Simulation summary

Calculations on Li (Im-3m) with AM05 yield a density of states within about 0.2 eV of the Fermi energy of 0.481 states/eV per atom and a ⟨v$_F$⟩ of 8.409 10⁵ m/s. With GGA-PBE, we obtain for AuCs$_3$S (P6$_3$/mmc, #194) (remark: doubtful: it includes the strain energy of another functional's geometry) a ΔE$_f$ of -0.64 eV per atom. Calculations on SnZrN2 (Ima2) with PET-OMAD-S (machine-learned potential) (remark: without LO-TO splitting) yield a highest-frequency Γ mode without LO–TO splitting of 750 cm-1. Calculations on 6H-SiC (P63mc) (started as P63mc) with HSE06 hybrid DFT yield a calculated E$_g$ of 2.95 eV. Experiment gives SiC (P63mc) a band gap of 3.0 eV (6H, 300 K). With r2SCAN meta-GGA, we obtain for MnNiO$_5$Pb$_2$ (Ima2, #46) a net magnetization of 0.56 μB/atom. With vdW-DF-C09, we obtain for Cl$_3$HgSr (R3c, #161) a density of states within about 0.2 eV of the Fermi energy of 0.331 states/eV per atom. With r²SCAN+SOC, we obtain for ThB6 (Pm-3m) (-1.6% biaxial strain in the (001) plane) a density of states within about 0.2 eV of the Fermi energy of 0.200 states/eV per atom, an energy relative to the unstrained structure of 9.260 meV atom⁻¹ and a mean biaxial stress (tension positive) of -9.704 GPa. Calculations on SeTe$_2$Zn$_3$ (C222, #21) with GGA-PBE yield a calculated E$_g$ of 0.24 eV.